{"formula": "zircon-type HfSiO₄", "case": "complex formed by Ti at the Hf position and a H interstitial defect (Ti_Hf–Hᵢ), lowest-energy structure taken separately for each charge", "xc": "r2SCAN", "remark": "the pair may not be bound; not checked against measurements", "Ω_rel for q = -2 with EF at the valence-band maximum [Å3]": 2.9, "relaxation volume in charge state -2 with the Fermi level at the conduction band minimum [Å3]": -5.1}
{"formula": "HfO₂", "sg": "Pca2₁, no. 29", "case": "complex formed by La at the Hf position and an O vacancy (La_Hf–V_O), lowest-energy structure taken separately for each charge", "xc": "DD-r2SCAN", "remark": "not checked against measurements", "Ω_rel for q = -1 with EF at the valence-band maximum [Å3]": 10.0, "relaxation volume in charge state -1 with the Fermi level at the conduction band minimum [Å3]": 8.2, "formation energy shift per percent of tensile biaxial (001) strain, q = -1, at EF = EV [meV/%]": -200, "first derivative of the defect formation energy with respect to tensile strain, [100] uniaxial stress, q = -1, Fermi level pinned at the top of the valence band [meV/%]": -37}
{"formula": "cubic Sc₂O₃", "sg": "Ia-3, no. 206", "case": "complex formed by F at the O position and F at the O position (F_O–F_O), lowest-energy structure taken separately for each charge", "xc": "HSE06", "remark": "not checked against measurements", "Ω_rel at q = 0 [Å3]": 5.3, "lowest (most negative or least positive) strain derivative of the formation energy among defect orientations, (001) biaxial tension, q = 0 [meV/%]": -90, "upper bound over defect orientations of the formation energy change per unit tensile biaxial strain in the (001) plane, defect charge 0 [meV/%]": -27, "dE_f/dε for uniaxial stress ∥ [110] (ε > 0 in tension, q = 0, min. over orientations) [meV/%]": -58, "strain sensitivity of the defect formation energy under [110] uniaxial tensile stress, signed maximum over orientations (q = 0) [meV/%]": -8}
{"formula": "diamond cubic Si", "sg": "Fd-3m, no. 227", "case": "complex formed by a substitutional Sb atom and a substitutional Zn atom (Sb_Si–Zn_Si), lowest-energy structure taken separately for each charge", "xc": "HSE06", "Ω_rel for q = -1 with EF at the valence-band maximum [Å3]": 13.2, "relaxation volume in charge state -1 with the Fermi level at the conduction band minimum [Å3]": 16.0, "formation energy shift per percent of tensile biaxial (001) strain, q = -1, at EF = EV [meV/%]": -101, "strain sensitivity of the defect formation energy under [110] uniaxial tensile stress, signed minimum over orientations (q = -1, Fermi level at VBM) [meV/%]": -52, "maximum strain derivative of the defect formation energy over orientations, uniaxial tension along [110], charge state -1, Fermi level at the VBM [meV/%]": -43}
{"formula": "wurtzite ZnO", "case": "complex formed by Ag at the Zn position and Li at the Zn position (Ag_Zn–Li_Zn), lowest-energy structure taken separately for each charge", "xc": "r2SCAN", "remark": "the pair may not be bound; not checked against measurements", "Ω_rel for q = -2 with EF at the valence-band maximum [Å3]": 2.5, "relaxation volume in charge state -2 with the Fermi level at the conduction band minimum [Å3]": -0.8, "formation energy shift per percent of tensile biaxial (001) strain, q = -2, at EF = EV [meV/%]": -10, "strain sensitivity of the defect formation energy under [100] uniaxial tensile stress, signed minimum over orientations (q = -2, Fermi level at VBM) [meV/%]": -3, "maximum strain derivative of the defect formation energy over orientations, uniaxial tension along [100], charge state -2, Fermi level at the VBM [meV/%]": -1}
{"formula": "C", "sg": "Fd-3m", "case": "Be on C's site next to N on C's site, in its lowest form at each charge", "xc": "r2SCAN", "Ω_rel for q = +1 with EF at the valence-band maximum [Å3]": 3.6, "relaxation volume in charge state +1 with the Fermi level at the conduction band minimum [Å3]": 4.4, "formation energy shift per percent of tensile biaxial (001) strain, q = +1, at EF = EV [meV/%]": -181, "strain sensitivity of the defect formation energy under [110] uniaxial tensile stress, signed minimum over orientations (q = +1, Fermi level at VBM) [meV/%]": -113, "maximum strain derivative of the defect formation energy over orientations, uniaxial tension along [110], charge state +1, Fermi level at the VBM [meV/%]": -66}
{"formula": "sphalerite (ZnS)", "case": "Pb at the Zn position (Pb_Zn), lowest-energy structure taken separately for each charge", "xc": "r2SCAN", "remark": "not checked against measurements", "Ω_rel for q = +2 with EF at the valence-band maximum [Å3]": 23.5, "relaxation volume in charge state +2 with the Fermi level at the conduction band minimum [Å3]": 42.3, "formation energy shift per percent of tensile biaxial (001) strain, q = +2, at EF = EV [meV/%]": -93, "first derivative of the defect formation energy with respect to tensile strain, [110] uniaxial stress, q = +2, Fermi level pinned at the top of the valence band [meV/%]": -48}
{"formula": "4H-SiC", "case": "complex formed by Mg at the Si position and vanadium at the Si position, lowest-energy structure taken separately for each charge", "xc": "HSE06", "remark": "not checked against measurements", "Ω_rel for q = -1 with EF at the valence-band maximum [Å3]": 9.5, "relaxation volume in charge state -1 with the Fermi level at the conduction band minimum [Å3]": 9.1, "formation energy shift per percent of tensile biaxial (001) strain, q = -1, at EF = EV [meV/%]": -264, "strain sensitivity of the defect formation energy under [100] uniaxial tensile stress, signed minimum over orientations (q = -1, Fermi level at VBM) [meV/%]": -107, "maximum strain derivative of the defect formation energy over orientations, uniaxial tension along [100], charge state -1, Fermi level at the VBM [meV/%]": -103}
{"formula": "zinc-blende InP", "case": "Re at the In position (Re_In), lowest-energy structure taken separately for each charge", "xc": "DD-r2SCAN", "Ω_rel for q = +2 with EF at the valence-band maximum [Å3]": -6.6, "relaxation volume in charge state +2 with the Fermi level at the conduction band minimum [Å3]": 21.5, "formation energy shift per percent of tensile biaxial (001) strain, q = +2, at EF = EV [meV/%]": 27, "first derivative of the defect formation energy with respect to tensile strain, [110] uniaxial stress, q = +2, Fermi level pinned at the top of the valence band [meV/%]": 13}
{"formula": "MgO", "sg": "Fm-3m, no. 225", "case": "complex formed by Al at the Mg position and F at the O position (Al_Mg–F_O), lowest-energy structure taken separately for each charge", "xc": "r2SCAN", "remark": "not checked against measurements", "Ω_rel at q = 0 [Å3]": 10.1, "lowest (most negative or least positive) strain derivative of the formation energy among defect orientations, (001) biaxial tension, q = 0 [meV/%]": -195, "upper bound over defect orientations of the formation energy change per unit tensile biaxial strain in the (001) plane, defect charge 0 [meV/%]": -47, "dE_f/dε for uniaxial stress ∥ [110] (ε > 0 in tension, q = 0, min. over orientations) [meV/%]": -114, "strain sensitivity of the defect formation energy under [110] uniaxial tensile stress, signed maximum over orientations (q = 0) [meV/%]": -19}
{"formula": "beta-Ga2O3", "sg": "C2/m", "case": "Hf on Ga's site next to N on O's site, in its lowest form at each charge", "xc": "HSE06", "remark": "not checked against measurements", "Ω_rel at q = 0 [Å3]": 10.5, "dE_f/dε for biaxial strain in the (001) plane, tension positive, q = 0 [meV/%]": -177, "dE_f/dε (uniaxial stress ∥ [100], tensile ε > 0, q = 0) [meV/%]": -42}
{"formula": "alpha-quartz SiO₂", "sg": "P3₂21, no. 154", "case": "complex formed by Al at the Si position and a K interstitial defect (Al_Si–Kᵢ), lowest-energy structure taken separately for each charge", "xc": "r2SCAN", "remark": "depends on the cell's size; not checked against measurements", "Ω_rel for q = +1 with EF at the valence-band maximum [Å3]": 42.3, "relaxation volume in charge state +1 with the Fermi level at the conduction band minimum [Å3]": 57.2}
{"formula": "sapphire (Al₂O₃)", "case": "complex formed by F at the O position and Ga at the Al position (F_O–Ga_Al), lowest-energy structure taken separately for each charge", "xc": "HSE06", "remark": "not checked against measurements", "Ω_rel for q = +1 with EF at the valence-band maximum [Å3]": 4.4, "relaxation volume in charge state +1 with the Fermi level at the conduction band minimum [Å3]": 12.6, "formation energy shift per percent of tensile biaxial (001) strain, q = +1, at EF = EV [meV/%]": -36, "strain sensitivity of the defect formation energy under [100] uniaxial tensile stress, signed minimum over orientations (q = +1, Fermi level at VBM) [meV/%]": -40, "maximum strain derivative of the defect formation energy over orientations, uniaxial tension along [100], charge state +1, Fermi level at the VBM [meV/%]": 2}
{"formula": "zinc-blende GaP", "case": "Pd at the Ga position (Pd_Ga), lowest-energy structure taken separately for each charge", "xc": "DD-r2SCAN", "remark": "the spin is unsure; not checked against measurements", "Ω_rel at q = 0 [Å3]": -0.5, "dE_f/dε for biaxial strain in the (001) plane, tension positive, q = 0 [meV/%]": 3, "dE_f/dε (uniaxial stress ∥ [110], tensile ε > 0, q = 0) [meV/%]": 2}
{"formula": "HfN", "sg": "Fm-3m, no. 225", "case": "bound C–vacancy pair, with the vacancy on the N site,, C coordinated by 6 Hf", "xc": "r2SCAN", "remark": "rough, from a coarse k-mesh", "V_rel [Å3]": 1.9}
{"formula": "ZB GaAs", "case": "Re at the Ga position (Re_Ga), lowest-energy structure taken separately for each charge", "xc": "DD-r2SCAN", "Ω_rel for q = +1 with EF at the valence-band maximum [Å3]": 1.8, "relaxation volume in charge state +1 with the Fermi level at the conduction band minimum [Å3]": 20.0, "formation energy shift per percent of tensile biaxial (001) strain, q = +1, at EF = EV [meV/%]": -9, "first derivative of the defect formation energy with respect to tensile strain, [110] uniaxial stress, q = +1, Fermi level pinned at the top of the valence band [meV/%]": -5}
{"formula": "WC", "sg": "P-6m2, no. 187", "case": "S interstitial defect (Sᵢ), energetically most favorable site, S dislodges C and takes its place, 6 W and 9 C around S, host C moved off regular sites", "xc": "r2SCAN", "remark": "rough, from a coarse k-mesh", "V_rel [Å3]": 16.0}
{"formula": "ZrSi₂", "sg": "Cmcm, no. 63", "case": "Ar interstitial defect (Arᵢ), energetically most favorable site, Ar dislodges Si and takes its place, 2 Zr and 7 Si around Ar, host Si moved off regular sites", "xc": "r2SCAN", "remark": "rough, from a coarse k-mesh", "V_rel [Å3]": 27.4}
{"formula": "diamond-cubic Ge", "sg": "Fd-3m, no. 227", "case": "substitutional Ni atom (Ni_Ge), lowest-energy structure taken separately for each charge", "xc": "r2SCAN", "remark": "the spin is unsure", "Ω_rel at q = 0 [Å3]": -7.5, "lowest (most negative or least positive) strain derivative of the formation energy among defect orientations, (001) biaxial tension, q = 0 [meV/%]": 29, "upper bound over defect orientations of the formation energy change per unit tensile biaxial strain in the (001) plane, defect charge 0 [meV/%]": 74, "dE_f/dε for uniaxial stress ∥ [110] (ε > 0 in tension, q = 0, min. over orientations) [meV/%]": 14, "strain sensitivity of the defect formation energy under [110] uniaxial tensile stress, signed maximum over orientations (q = 0) [meV/%]": 36}
{"formula": "monoclinic ZrO₂", "case": "complex formed by Mg at the Zr position and Sc at the Zr position (Mg_Zr–Sc_Zr), lowest-energy structure taken separately for each charge", "xc": "HSE06", "remark": "the pair may not be bound; not checked against measurements", "Ω_rel for q = -3 with EF at the valence-band maximum [Å3]": 1.1, "relaxation volume in charge state -3 with the Fermi level at the conduction band minimum [Å3]": 2.9, "formation energy shift per percent of tensile biaxial (001) strain, q = -3, at EF = EV [meV/%]": -126, "first derivative of the defect formation energy with respect to tensile strain, [100] uniaxial stress, q = -3, Fermi level pinned at the top of the valence band [meV/%]": -114}
{"formula": "α-BeO", "case": "Au interstitial defect (Auᵢ), in the energetically most favorable arrangement on its migration route", "xc": "PBEsol", "remark": "a rival form or path lies close; not checked against measurements", "Ω_rel for q = +1 with EF at the valence-band maximum [Å3]": 25.1, "relaxation volume in charge state +1 with the Fermi level at the conduction band minimum [Å3]": 32.8}
{"formula": "rutile SnO₂", "case": "complex formed by Al at the Sn position and Al at the Sn position (Al_Sn–Al_Sn), lowest-energy structure taken separately for each charge", "xc": "HSEsol", "remark": "not checked against measurements", "Ω_rel at q = 0 [Å3]": -13.0}
{"formula": "IrAl", "sg": "Pm-3m, no. 221", "case": "bound Br–vacancy pair, with the vacancy on the Ir site,, Br adjacent to 8 Al and 5 Ir", "xc": "r2SCAN", "remark": "the real crystal is probably full of vacancies, unlike this ideal one; rough, from a coarse k-mesh", "V_rel [Å3]": 10.7}
{"formula": "wurtzite GaN", "case": "complex formed by Mn at the Ga position and a Be interstitial defect (Mn_Ga–Beᵢ), lowest-energy structure taken separately for each charge", "xc": "DD-r2SCAN", "remark": "the pair may not be bound; not checked against measurements", "Ω_rel for q = +3 with EF at the valence-band maximum [Å3]": 8.2, "relaxation volume in charge state +3 with the Fermi level at the conduction band minimum [Å3]": 26.3, "formation energy shift per percent of tensile biaxial (001) strain, q = +3, at EF = EV [meV/%]": -229, "strain sensitivity of the defect formation energy under [100] uniaxial tensile stress, signed minimum over orientations (q = +3, Fermi level at VBM) [meV/%]": -97, "maximum strain derivative of the defect formation energy over orientations, uniaxial tension along [100], charge state +3, Fermi level at the VBM [meV/%]": -36}
{"formula": "cubic Y₂O₃", "sg": "Ia-3, no. 206", "case": "complex formed by Al at the Y position and Hf at the Y position (Al_Y–Hf_Y), lowest-energy structure taken separately for each charge", "xc": "DD-r2SCAN", "remark": "not checked against measurements", "Ω_rel for q = -1 with EF at the valence-band maximum [Å3]": -1.2, "relaxation volume in charge state -1 with the Fermi level at the conduction band minimum [Å3]": -5.8, "biaxial strain coefficient of the defect formation energy ((001) plane, tensile positive), lowest value over all orientations, charge state -1, Fermi energy at the valence-band edge [meV/%]": -38, "biaxial strain coefficient of the defect formation energy ((001) plane, tensile positive), highest value over all orientations, charge state -1, Fermi energy at the valence-band edge [meV/%]": 63, "strain sensitivity of the defect formation energy under [110] uniaxial tensile stress, signed minimum over orientations (q = -1, Fermi level at VBM) [meV/%]": -43, "maximum strain derivative of the defect formation energy over orientations, uniaxial tension along [110], charge state -1, Fermi level at the VBM [meV/%]": 80}
{"formula": "A-La₂O₃", "case": "complex formed by Hf at the La position and an O interstitial (Hf_La–Oᵢ), lowest-energy structure taken separately for each charge", "xc": "HSEsol", "remark": "not checked against measurements", "Ω_rel for q = +1 with EF at the valence-band maximum [Å3]": 3.3, "relaxation volume in charge state +1 with the Fermi level at the conduction band minimum [Å3]": 3.4, "formation energy shift per percent of tensile biaxial (001) strain, q = +1, at EF = EV [meV/%]": 53, "strain sensitivity of the defect formation energy under [100] uniaxial tensile stress, signed minimum over orientations (q = +1, Fermi level at VBM) [meV/%]": -31, "maximum strain derivative of the defect formation energy over orientations, uniaxial tension along [100], charge state +1, Fermi level at the VBM [meV/%]": 68}
{"formula": "BN", "sg": "F-43m", "case": "Mg on B's site next to Mg on B's site, in its lowest form at each charge", "xc": "DD-r2SCAN", "remark": "not checked against measurements", "Ω_rel at q = 0 [Å3]": 19.8, "lowest (most negative or least positive) strain derivative of the formation energy among defect orientations, (001) biaxial tension, q = 0 [meV/%]": -838, "upper bound over defect orientations of the formation energy change per unit tensile biaxial strain in the (001) plane, defect charge 0 [meV/%]": -712, "dE_f/dε for uniaxial stress ∥ [110] (ε > 0 in tension, q = 0, min. over orientations) [meV/%]": -447, "strain sensitivity of the defect formation energy under [110] uniaxial tensile stress, signed maximum over orientations (q = 0) [meV/%]": -271}
{"formula": "zinc-blende AlAs", "sg": "F-43m, no. 216", "case": "Fe at the Al position (Fe_Al), lowest-energy structure taken separately for each charge", "xc": "r2SCAN", "remark": "not checked against measurements", "Ω_rel for q = -1 with EF at the valence-band maximum [Å3]": 0.5, "relaxation volume in charge state -1 with the Fermi level at the conduction band minimum [Å3]": 3.6, "formation energy shift per percent of tensile biaxial (001) strain, q = -1, at EF = EV [meV/%]": -2, "first derivative of the defect formation energy with respect to tensile strain, [110] uniaxial stress, q = -1, Fermi level pinned at the top of the valence band [meV/%]": -1}
{"formula": "Pt", "sg": "Fm-3m", "case": "Sn on Pt's site next to a vacancy of Pt, in the lowest form on its migration path", "xc": "PBEsol", "remark": "this method missed its lab check", "V_rel [Å3]": -2.7}
{"formula": "wurtzite AlN", "sg": "P63mc", "case": "Sc on Al's site next to interstitial N, in its lowest form at each charge", "xc": "r2SCAN", "remark": "not checked against measurements", "Ω_rel for q = +1 with EF at the valence-band maximum [Å3]": 17.8, "relaxation volume in charge state +1 with the Fermi level at the conduction band minimum [Å3]": 24.5, "formation energy shift per percent of tensile biaxial (001) strain, q = +1, at EF = EV [meV/%]": -396, "strain sensitivity of the defect formation energy under [100] uniaxial tensile stress, signed minimum over orientations (q = +1, Fermi level at VBM) [meV/%]": -176, "maximum strain derivative of the defect formation energy over orientations, uniaxial tension along [100], charge state +1, Fermi level at the VBM [meV/%]": -71}
{"formula": "zinc-blende CdTe", "sg": "F-43m", "case": "F on Te's site next to a vacancy of Cd, in its lowest form at each charge", "xc": "HSE06", "remark": "not checked against measurements", "Ω_rel for q = +1 with EF at the valence-band maximum [Å3]": -1.6, "relaxation volume in charge state +1 with the Fermi level at the conduction band minimum [Å3]": 12.2, "biaxial strain coefficient of the defect formation energy ((001) plane, tensile positive), lowest value over all orientations, charge state +1, Fermi energy at the valence-band edge [meV/%]": -35, "biaxial strain coefficient of the defect formation energy ((001) plane, tensile positive), highest value over all orientations, charge state +1, Fermi energy at the valence-band edge [meV/%]": 78, "strain sensitivity of the defect formation energy under [110] uniaxial tensile stress, signed minimum over orientations (q = +1, Fermi level at VBM) [meV/%]": -22, "maximum strain derivative of the defect formation energy over orientations, uniaxial tension along [110], charge state +1, Fermi level at the VBM [meV/%]": 76}
{"formula": "rhombohedral LaAlO3", "sg": "R-3c", "case": "Ca on La's site next to F on O's site, in its lowest form at each charge", "xc": "HSEsol", "remark": "rough, as the host's stress is far from linear; depends on the cell's size; not checked against measurements", "Ω_rel at q = 0 [Å3]": -1.6, "dE_f/dε for biaxial strain in the (001) plane, tension positive, q = 0 [meV/%]": 223, "dE_f/dε for uniaxial stress ∥ [100] (ε > 0 in tension, q = 0, min. over orientations) [meV/%]": 39, "strain sensitivity of the defect formation energy under [100] uniaxial tensile stress, signed maximum over orientations (q = 0) [meV/%]": 45}